With rev-vdW-DF2, we obtain for the TS geometry for migration of atomic fluorine into the IrSi(011) surface terminated by Si (axes b < a < c, the most weakly bound atom of an adsorbed layer of 5.1 F atoms/nm² (4 per cell), with the others left on the surface, between its most stable site on the surface and that up to 2.15 Å deep) a F height above the topmost atoms of the clean surface of -2.00 Å, a shortest F–Si distance of 1.96 Å, a shortest F–Ir distance of 2.32 Å, a nearest-neighbor F–F distance between this atom and the rest of the layer of 5.17 Å and a q_Bader(F) of -0.78 e. With rev-vdW-DF2, we obtain for atomic fluorine occupying a subsurface interstice of aluminum/cobalt-terminated CoAl(110) (least tightly bound of 7 adsorbed F per cell (10.3 per nm²), incorporated at its most favorable site 2.15 to 4.3 Å into the slab, with the others kept on the surface) a F height above the topmost atoms of the clean surface of -2.31 Å, a shortest F–Co distance of 1.91 Å, a shortest F–Al distance of 1.93 Å, a nearest-neighbor F–F distance between this atom and the rest of the layer of 4.20 Å and a q_Bader(F) of -0.99 e.